At the r²SCAN level, orthorhombic MgSnAsP (#24) shows a minimum anti-site pair energy of 0.85 eV.
At the r²SCAN level, Co14Pd (P42/mnm) shows a minimum anti-site pair energy of -0.80 eV.
At the r²SCAN level, CdIn2S4 (Fd-3m) shows a minimum anti-site pair energy of 0.48 eV.
At the r²SCAN level, Pr3SnN (Pm-3m) shows a minimum anti-site pair energy of 4.43 eV.
According to r²SCAN, wurtz-stannite Ag2CdSiS4 has a minimum anti-site pair energy of 0.22 eV.
According to r²SCAN, tetragonal Sr2CuAl7 (#139) (elements: metals) has a minimum anti-site pair energy of 0.02 eV.
According to r2SCAN+rVV10, tetragonal BiCuOTe (#129) has a minimum anti-site pair energy of 2.92 eV.
At the r²SCAN level, tetragonal LaMn2Si2 (#139) shows a minimum anti-site pair energy of 2.30 eV.
According to r²SCAN, monoclinic CuMgInTe3 (#8) has a minimum anti-site pair energy of 0.11 eV.
According to r2SCAN+rVV10, In3AsSe3 (Cm) has a minimum anti-site pair energy of 3.07 eV.
According to r²SCAN, hexagonal GdAl3 (#194) has a minimum anti-site pair energy of 3.53 eV.
According to r²SCAN, B2 MnNi (#221) has a minimum anti-site pair energy of 1.44 eV.
According to r2SCAN+rVV10, monoclinic AgMg2InS4 (#8) has a minimum anti-site pair energy of 0.09 eV.
According to r²SCAN, cubic La3Al (#221) has a minimum anti-site pair energy of 1.04 eV.
According to r²SCAN, MgCu2-type SrAl2 (#227) has a minimum anti-site pair energy of 2.88 eV.
At the r²SCAN level, KAlTe2 (I4/mcm) shows a minimum anti-site pair energy of 3.61 eV.